DFT results

compound, case, functional, remark, VBM depth below vacuum [eV]
Bi₆TeS₅Se₃, nanosheet, PBEsol+D3(BJ), doubtful, 6.00